{"compound": "AgPbF6", "space_group": "P-1", "system": "anion: F", "method": "r²SCAN", "hydrolysis energy (forming HF) [eV per H₂O]": -1.84}